Formula; Symmetry; Method; Result
tetragonal CeB2C2; P4/mbm, tetragonal; r²SCAN; energy of formation -0.52 eV/atom
Cu2HgS2; P21/c; r²SCAN; "shear modulus 17 GPa; Young's modulus 48 GPa"